DFT results

DFT (PBEsol) predicts that cubic perovskite BaMoO3 in Pm-3m (+2% isotropic strain within the (110) plane) has a mean atomic volume of 13.3 Å³ per atom.

vdW-DF predicts that trigonal TiSi2C2Sn in P3m1 has a net magnetic moment μ of 0.04 μB/atom.

HSEsol predicts that rhombohedral Lu4Ti3O12 in R-3 (pressurized to 8 GPa) has a calculated minimum direct band gap of 4.196 eV.

GFN1-xTB (tight binding) gives hexagonal NbWS4 in P-6m2 (+1.5% isotropic strain within the (0001) plane) a mean atomic volume of 17.2 Å³ per atom.